Computed values

Si3GeS4 (space group C2) by r²SCAN+D3(BJ) (remark: doubtful: the cell and its end members may not have kept one structure) → energy of mixing from SiS and GeS in the Imma structure 0.694 meV/atom